Computed values

With r2SCAN+rVV10, we obtain for HoVO4 in I41/amd (remark: 4f moments left out) a magnetic moment per atom of 0.0 μB per atom. With r²SCAN, we obtain for Sc6SeS5 in P-3m1 a theoretical density of 3.89 g/cc, a decomposition energy (negative if stable) of 27 meV per atom, an energy of cohesion of 5.52 eV atom⁻¹ and an electronic DOS g(E_F) of 0.47 per eV per atom. Calculations on YNiZnSi2 in #119 with r²SCAN yield a theoretical density of 5.71 g/cc, a decomposition energy (negative if stable) of 27 meV per atom, an energy of cohesion of 4.59 eV atom⁻¹ and an electronic DOS g(E_F) of 0.22 per eV per atom. Calculations on type-I clathrate Ba4Pd3Si20 with r2SCAN, with independent particles yield a film extinction coefficient at 365 nm of 2.70 and a film n at 365 nm of 3.34. Calculations on Be2InGa3Sn2As8 in #81 with r²SCAN yield an average volume per atom of 23 Å³/atom. With r²SCAN, we obtain for the (1 1 0) face of Mo10Re3Al in #123 a surface energy σ of 2.9 J m-2. With strained cells' stresses (r2SCAN+rVV10), we obtain for MgCdSb2 in #19 (temperature: 300, bands: hse06, carriers: electrons, doping: 19) a longitudinal elastic constant c_l (input to AMSET) of 74 GPa. Calculations on ZrAuIn in #216 with r²SCAN yield a bulk modulus of 119 GPa.